r2SCAN+U predicts that double perovskite lanthanum magnesium titanate (gap: HSE06, wavelength: 589, thickness: 500) has a calculated Kane energy of the transition across the least direct gap of 0.08 eV.